Simulation summary

## InK2RbCl4 (P2/m), +1.5% (001) biaxial strain
HISS results
calculated band gap: 4.58 eV

## NaScOsH6 (F-43m), on the lattice of NaLaOsH6
PBEsol+D3(BJ) results
calculated band gap: 2.34 eV

## orthorhombic WSnO$_{4}$
DD-r²SCANH results
calculated band gap: 2.72 eV
experiment: band gap = 1.7 eV (α, orthorhombic)

## monoclinic MgMn$_{2}$HgTe$_{4}$ (Pm)
HISS results
remark: not the ground state
calculated band gap: 1.49 eV

## LiNbO2 (P63/mmc), -2% biaxial strain in the (10-10) plane
HSE results
calculated band gap: 2.26 eV

## Ga4AlAs2Bi3 (Imm2)
LDA results
calculated band gap: 0.00 eV

## orthorhombic W$_{2}$Mo$_{2}$Ru$_{3}$Pt (Cmm2)
HISS+SOC results
calculated band gap: 0.00 eV

## tetragonal WSb$_{2}$ (I4/mcm)
LDA results
calculated band gap: 0.00 eV

## C15 NbCo$_{2}$ (Fd-3m), +1% uniaxial strain along [111]
r²SCAN results
calculated band gap: 0.00 eV
experiment: unstrained NbCo2 (MgCu2 type, Fd-3m): band gap = 0 eV (a metal, no gap)

## monoclinic SrSn$_{2}$Sb$_{2}$ (C2/m)
r²SCAN results
calculated band gap: 0.00 eV

## rhombohedral ScBiSbInO$_{6}$ (R3), at 2 GPa
DD-r²SCANH results
calculated band gap: 4.78 eV

## trigonal MoGe$_{2}$C$_{3}$ (P3m1), on the lattice of MoSi2C3
HSE results
calculated band gap: 0.00 eV

## tetragonal NaAlSnTe$_{4}$ (I-4)
r²SCAN results
calculated band gap: 1.54 eV

## monoclinic Bi$_{2}$InTe$_{2}$Se$_{2}$Cl (Cm)
SCAN0 results
calculated band gap: 1.64 eV

## orthorhombic Ti$_{2}$Mo (Fmmm), on the lattice of V2Mo
r²SCAN+SOC results
calculated band gap: 0.00 eV

## monoclinic ZrTi$_{3}$N$_{4}$O$_{2}$ (Cm)
r²SCANh results
calculated band gap: 1.30 eV

## tetragonal CaAuRuSi$_{2}$ (I-4m2)
HISS results
calculated band gap: 0.00 eV

## TaRuNiZn (F-43m)
OFR2 results
calculated band gap: 0.00 eV

## B1 CdSe
HSE03 results
calculated band gap: 0.19 eV
experiment: CdSe (hexagonal, P63mc): band gap = 1.75 eV

## monoclinic HfZrS$_{3}$Te (Cm)
HSE06+D3(BJ) results
calculated band gap: 0.28 eV

## monoclinic GeSi$_{2}$ (C2/m)
TPSSh results
calculated band gap: 1.05 eV

## trigonal BaCa$_{2}$Br$_{6}$ (P-31m), +1.2% uniaxial strain along [0001]
DD-RSH-CAM results
calculated band gap: 7.64 eV

## trigonal Hg$_{3}$Se$_{2}$Te (P3m1), on the lattice of Cd3Se2Te
HSE results
calculated band gap: 0.00 eV

## tetragonal ZnAlBSe$_{4}$ (I-4)
HSE results
calculated band gap: 3.26 eV